Calculated properties

[BEEF-vdW] rhombohedral NaN₃, neutral Oᵢ defect, 32-site supercell: net spin magnetization integrated over the cell = 2 μ_B, largest local spin magnetic moment μ_spin = 0.766 μ_B
[r2SCAN] tetragonal spinel GeCu₂O₄, Zn_{Cu} defect, sublattice concentration 1/8 (remark: not the ground state; doubtful: two programs disagree under PBEsol): net spin magnetization integrated over the cell = 7 μ_B
[PBEsol] KZnP (P6₃/mmc, hexagonal), Ge_{P} defect, sublattice concentration 1/8 (remark: doubtful: the moment doesn't fit the electron count, so bands are partly filled on this k-mesh): net spin magnetization integrated over the cell = 0.556 μ_B, largest local spin magnetic moment μ_spin = 0.107 μ_B
[LDA] PbCd4S3Se2 (C2/m), Mn substituting for Cd (next to 3 S and 3 Se), 1 in 12: net spin magnetization integrated over the cell = 5 μ_B, largest local spin magnetic moment μ_spin = 4.654 μ_B
[r2SCAN] MnSnSe₄, neutral V_{Se} defect (next to 1 Mn and 2 Sn) in a sheet, 36-site supercell (remark: doubtful): net spin magnetization integrated over the cell = 18.44 μ_B
[HSE06] NbMn2S6, As substituting for S (next to 1 Mn and 2 Nb) in a sheet, 1 in 18 (remark: doubtful): net spin magnetization integrated over the cell = 20 μ_B
[HSEsol] ZrGe₂O₆ (C2/c, monoclinic), Sc_{Zr} defect, sublattice concentration 1/4: net spin magnetization integrated over the cell = 1 μ_B
[r2SCAN] Li₂CoGeS₄ (Pc, monoclinic), Cu_{Co} defect, sublattice concentration 1/4: net spin magnetization integrated over the cell = 10 μ_B, largest local spin magnetic moment μ_spin = 2.421 μ_B
[PBEsol] CuInGeO₄ (Cc, monoclinic), Ga_{Ge} defect, sublattice concentration 1/4: net spin magnetization integrated over the cell = 1 μ_B, largest local spin magnetic moment μ_spin = 0.252 μ_B
[r2SCAN] ordered Mg₀.₅Cd₀.₅S₀.₅Se₀.₅ (P3m1, trigonal), As_{S} defect (site 3 of 3), sublattice concentration 1/9: net spin magnetization integrated over the cell = 1 μ_B, largest local spin magnetic moment μ_spin = 0.383 μ_B
[r2SCAN+rVV10] Ca₃AsClBr₂ (P4/mmm, tetragonal), Ge_{As} defect, sublattice concentration 1/4: net spin magnetization integrated over the cell = 1 μ_B, largest local spin magnetic moment μ_spin = 0.420 μ_B
[MS0] chalcopyrite AgAlS₂, Sb_{S} defect, sublattice concentration 1/16: net spin magnetization integrated over the cell = 0.998 μ_B, largest local spin magnetic moment μ_spin = 0.223 μ_B
[optPBE-vdW] Mg₃NiO₄ (Pm3̄m, cubic), Bi_{Ni} defect, sublattice concentration 1/8 (remark: doubtful: the moment doesn't fit the electron count, so bands are partly filled on this k-mesh): net spin magnetization integrated over the cell = 1.227 μ_B, largest local spin magnetic moment μ_spin = 1.251 μ_B
[PBEsol] ordered Cd₀.₇₅Hg₀.₂₅Se (Pm, monoclinic), P_{Se} defect (site 3 of 4), with 6.25% phosphorus (remark: doubtful): net spin magnetization integrated over the cell = 0.120 μ_B, largest local spin magnetic moment μ_spin = 0.019 μ_B
[r2SCAN] RbKAuBi (Ama2, orthorhombic), Te_{Bi} defect, sublattice concentration 1/8 (remark: doubtful): net spin magnetization integrated over the cell = 0.499 μ_B, largest local spin magnetic moment μ_spin = 0.040 μ_B
[r2SCAN+D3(BJ)] SrBi₂O₄ (C2/m, monoclinic), As_{O} defect (site 3 of 4), sublattice concentration 1/16: net spin magnetization integrated over the cell = 1 μ_B, largest local spin magnetic moment μ_spin = 0.459 μ_B
[PBEsol] Na₂YAgI₆ (R3, rhombohedral), neutral V_{I} defect (4-fold site), 30-site supercell: net spin magnetization integrated over the cell = 1 μ_B, largest local spin magnetic moment μ_spin = 0.224 μ_B
[r2SCAN] Cs₂OsO₂F₄ (I4/mmm, tetragonal), N_{O} defect, sublattice concentration 1/8: net spin magnetization integrated over the cell = 0.999 μ_B
[SCAN+rVV10] Ga₂Al₂BN₅ (Imm2, orthorhombic), Si_{N} defect (site 1 of 5), with 10% silicon (remark: doubtful): net spin magnetization integrated over the cell = 1.033 μ_B, largest local spin magnetic moment μ_spin = 0.352 μ_B
[rVV10] ZrS₃ (P2₁/m, monoclinic), Ga_{Zr} defect, sublattice concentration 1/8: net spin magnetization integrated over the cell = 1 μ_B, largest local spin magnetic moment μ_spin = 0.134 μ_B
[HSE12] WC-type ZrTe, Mn_{Zr} defect, sublattice concentration 1/18: net spin magnetization integrated over the cell = 4.248 μ_B, largest local spin magnetic moment μ_spin = 4.557 μ_B
[mTASK] TeO3 (R-3c), Pt substituting for Te, 1 in 8: net spin magnetization integrated over the cell = 1.998 μ_B, largest local spin magnetic moment μ_spin = 0.592 μ_B
[GAM] InAl5As3Sb3 (P3m1), neutral Al-on-Sb antisite (site 3 of 3), 36-atom cell (remark: doubtful: the moment doesn't fit the electron count, so bands are partly filled on this k-mesh): net spin magnetization integrated over the cell = 0.667 μ_B, largest local spin magnetic moment μ_spin = 0.053 μ_B
[PBEsol] AlPSiS, neutral Si_{Al} defect in a sheet, 48-site supercell (remark: doubtful): net spin magnetization integrated over the cell = 0.456 μ_B, largest local spin magnetic moment μ_spin = 0.014 μ_B